Compound	Symmetry	Case	Method	Remark	Result
wurtzite GaN with Er on 25% of the cation sites	-	stress-free, one quasi-random Ga36Er12N48 cell	r2SCAN+rVV10	-	density 7.108 g/cm3; effective frequency of polar phonons polarised perpendicular to c 509 cm-1; effective polar optical phonon frequency parallel to the c axis 444 cm-1
(Mg, Si)-codoped w-Al0.75Sc0.25N with Mg on 8.33% and Si on 8.33% of cation sites	-	stress-free, one quasi-random Al28Sc12Si4Mg4N48 cell	r2SCAN+rVV10	-	density 3.343 g/cm3; effective frequency of polar phonons polarised perpendicular to c 615 cm-1; effective polar optical phonon frequency parallel to the c axis 498 cm-1
wurtzite AlN with Y on 8.33% of the cation sites	-	(0001) film at -2% biaxial strain, one quasi-random Al44Y4N48 cell	r2SCAN+rVV10	-	density 3.611 g/cm3; effective frequency of polar phonons polarised perpendicular to c 663 cm-1; effective polar optical phonon frequency parallel to the c axis 597 cm-1
solid Zn2(C8H18NO)2(Et)2 (C8H18NO has SMILES CC(CN(C)C)C(C)(C)[O-])	-	molecular crystal, space group P21/c, 2 formula units per primitive cell	rev-vdW-DF2	-	density 1.338 g/cm3; lattice parameter (unique axis) 9.243 angstrom; Γ-point frequency of the lowest optical branch 34 cm-1
m-ZrO2 (P21/c)	-	stress-free	r2SCAN+rVV10	-	density 5.839 g/cm3; effective polar-mode frequency 349 cm-1
monoclinic ZrO2, space group P21/c, doped with erbium (6.25% of cation sites) and containing 1.56% compensating oxygen vacancies	-	stress-free, one quasi-random Zr30Er2O63 cell	r2SCAN+rVV10	-	density 5.966 g/cm3; effective polar-mode frequency 346 cm-1
Pca2₁ HfO2 with 6.25% Cd on cation sites, compensated by vacancies on 3.12% of O sites	-	stress-free, one quasi-random Hf30Cd2O62 cell	r2SCAN+rVV10	-	density 10.224 g/cm3; effective polar-mode frequency 307 cm-1
P21/c monoclinic phase of Hf0.5Zr0.5O2 with Ge dopants occupying 6.25% of cation sites	-	clamped to the polar phase's (001) plane at +1% biaxial strain, in its own lowest orientation, one quasi-random Hf15Zr15Ge2O64 cell	r2SCAN+rVV10	-	density 7.895 g/cm3; effective polar-mode frequency 347 cm-1
Al-doped, O-deficient tetragonal Hf0.5Zr0.5O2 (P42/nmc) with Al on 6.25% of cation sites and compensating vacancies on 1.56% of O sites	-	clamped to the polar phase's (111) plane at +3% biaxial strain, in its own lowest orientation, one quasi-random Hf15Zr15Al2O63 cell	r2SCAN+rVV10	the tetragonal cell is distorted, and is tetragonal only on average	density 7.828 g/cm3; effective polar-mode frequency 229 cm-1
Ti-substituted Pca2₁ ZrO2, 12.5% of cation sites	-	(001) film at 0% biaxial strain, one quasi-random Zr28Ti4O64 cell	r2SCAN+rVV10	-	density 5.863 g/cm3; effective polar-mode frequency 279 cm-1
Pca2₁ HfO2 with 12.5% Sc on cation sites, compensated by vacancies on 3.12% of O sites	-	(111) film at 0% biaxial strain, one quasi-random Hf28Sc4O62 cell	r2SCAN+rVV10	-	density 9.658 g/cm3; effective polar-mode frequency 303 cm-1
Pca2₁ Hf0.5Zr0.5O2 with 12.5% Ga on cation sites, compensated by vacancies on 3.12% of O sites	-	(001) film at +2% biaxial strain, one quasi-random Hf14Zr14Ga4O62 cell	r2SCAN+rVV10	the polar phase is strongly distorted	density 7.642 g/cm3; effective polar-mode frequency 271 cm-1
tetragonal (P42/nmc) ZrO2 with Y on 6.25% of the cation sites, Gd on 6.25% of the cation sites and compensating vacancies on 3.12% of the O sites	-	stress-free, one quasi-random Zr28Y2Gd2O62 cell	r2SCAN+rVV10	-	density 6.163 g/cm3; effective polar-mode frequency 244 cm-1
Ti-substituted Pca2₁ HfO2, 12.5% of cation sites	-	stress-free, one quasi-random Hf28Ti4O64 cell	r2SCAN+rVV10	-	density 9.909 g/cm3; effective polar-mode frequency 292 cm-1
polar orthorhombic (Pca21) Hf0.5Zr0.5O2 with Ca on 6.25% of the cation sites and compensating vacancies on 3.12% of the O sites	-	stress-free, one quasi-random Hf15Zr15Ca2O62 cell	r2SCAN+rVV10	-	density 7.849 g/cm3; effective polar-mode frequency 301 cm-1
Sc-doped, O-deficient tetragonal ZrO2 (P42/nmc) with Sc on 6.25% of cation sites and compensating vacancies on 1.56% of O sites	-	clamped to the polar phase's (001) plane at -3% biaxial strain, in its own lowest orientation, one quasi-random Zr30Sc2O63 cell	r2SCAN+rVV10	-	density 6.089 g/cm3; effective polar-mode frequency 249 cm-1
solid Al(hfac)3	-	molecular crystal, space group P21/c, 4 formula units per primitive cell, hypothetical packing copied from the Cr analogue	rev-vdW-DF2	-	density 2.020 g/cm3; lattice parameter (unique axis) 12.875 angstrom; Γ-point frequency of the lowest optical branch 12 cm-1
solid Zn2(C9H18NS2)4 (C9H18NS2 has SMILES CCCCN(CCCC)C(=S)[S-])	-	molecular crystal, space group P21/c, 4 formula units per primitive cell, an ordered model of a disordered crystal	rev-vdW-DF2	-	density 1.352 g/cm3; lattice parameter (unique axis) 16.280 angstrom
Pca2₁ ZrO2 with 6.25% La on cation sites, compensated by vacancies on 1.56% of O sites	-	(111) film at -2% biaxial strain, one quasi-random Zr30La2O63 cell	r2SCAN+rVV10	-	density 6.144 g/cm3; effective polar-mode frequency 294 cm-1
wurtzite Al0.67Sc0.33N with La on 16.7% of the cation sites	-	(0001) film at -1% biaxial strain, one quasi-random Al24Sc16La8N48 cell	r2SCAN+rVV10	-	density 4.215 g/cm3; effective frequency of polar phonons polarised perpendicular to c 467 cm-1; effective polar optical phonon frequency parallel to the c axis 417 cm-1
solid Rh2(C5HF6N2)4(MeCN)2 (C5HF6N2 has SMILES FC(F)(F)c1cc(C(F)(F)F)[n-]n1)	-	molecular crystal, space group P-1, 1 formula unit per primitive cell	rev-vdW-DF2	-	density 2.107 g/cm3
VSi2	P6222	randomly placed V atoms on Si sites, 3.2 per 100 lattice sites, or 5% of the Si sites	PBEsol	-	density 4.84 g/cm3; ΔV/V_0 vs. the defect-free crystal with equal site count (uncertainty ≥ 0.5 percentage points) 0.3 %
amorphous WN	-	-	r2SCAN	not checked against measurements; a learned potential made the glass	density 14.01 g/cm³; rough bulk modulus 280 GPa
gadolinium-doped wurtzite Al0.83Sc0.17N (12.5% of cation sites)	-	stress-free, one quasi-random Al34Sc8Gd6N48 cell	r2SCAN+rVV10	-	density 4.233 g/cm3; effective frequency of polar phonons polarised perpendicular to c 583 cm-1; effective polar optical phonon frequency parallel to the c axis 485 cm-1
solid In2(C8H18As)2(Et)4 (C8H18As has SMILES CC(C)(C)[As-]C(C)(C)C)	-	molecular crystal, space group P2/c, 2 formula units per primitive cell	rev-vdW-DF2	-	density 1.580 g/cm3; lattice parameter (unique axis) 11.684 angstrom
solid Ga2(tBu)4(CH5N2)2 (CH5N2 has SMILES CN[NH-])	-	molecular crystal, space group P21/c, 4 formula units per primitive cell	rev-vdW-DF2	-	density 1.318 g/cm3; lattice parameter (unique axis) 12.313 angstrom
wurtzite ZnO doped with Sc (4.17% of cation sites), charge-compensated by cation vacancies (2.08% of cation sites)	-	stress-free, one quasi-random Zn45Sc2O48 cell	r2SCAN+rVV10	-	density 5.600 g/cm3; effective frequency of polar phonons polarised perpendicular to c 404 cm-1; effective polar optical phonon frequency parallel to the c axis 328 cm-1
structurally amorphous W2N	-	melt-quenched	PBEsol	a learned potential made the glass	density 16.3 g/cm3; volume change from the I41/amd crystal with as many atoms (uncertain by 0.5 points or more) 9.1 %
Gd-doped, O-deficient tetragonal Hf0.5Zr0.5O2 (P42/nmc) with Gd on 6.25% of cation sites and compensating vacancies on 1.56% of O sites	-	clamped to the polar phase's (001) plane at -3% biaxial strain, in its own lowest orientation, one quasi-random Hf15Zr15Gd2O63 cell	r2SCAN+rVV10	-	density 8.500 g/cm3; effective polar-mode frequency 220 cm-1
tantalum mononitride	Fm-3m	randomly located tantalum vacancy defects (V_Ta), 2.9 per 100 lattice sites, or 6% of the Ta sites	PBEsol	the perfect host distorts too	density 14.8 g/cm3; ΔV/V_0 vs. the defect-free crystal with equal site count (uncertainty ≥ 0.5 percentage points) -1.2 %
solid Mo(C16H20)(Me)2 (C16H20 has SMILES CC(C)(c1ccc[cH-]1)C(C)(C)c1ccc[cH-]1)	-	molecular crystal, space group P21/c, 4 formula units per primitive cell, hypothetical packing copied from the W analogue	rev-vdW-DF2	-	density 1.511 g/cm3; lattice parameter (unique axis) 13.122 angstrom
monoclinic (P21/c) Hf0.5Zr0.5O2 with La on 6.25% of the cation sites, Ge on 3.12% of the cation sites and compensating vacancies on 1.56% of the O sites	-	stress-free, one quasi-random Zr15Hf14La2GeO63 cell	r2SCAN+rVV10	-	density 7.703 g/cm3; effective polar-mode frequency 328 cm-1